Simulation summary

AlN, silicon–zinc defect pair (Si_{Al}–Zn_{Al}), charge +1, spin 1/2, about C1 symmetry, nucleus: N with 3 Al at 1.85 to 1.89 Å and 1 Zn at 1.95 Å, 3.28 Å from the atom with the most spin | DFT-HSE06 | smallest-magnitude principal value of the ¹⁴N hyperfine tensor -0.78 MHz | ¹⁴N principal hyperfine coupling constant (middle by magnitude) -0.84 MHz | A(¹⁴N) principal value (largest in magnitude) 10.5 MHz | core polarisation term of the ¹⁴N isotropic HFCC -3.66 MHz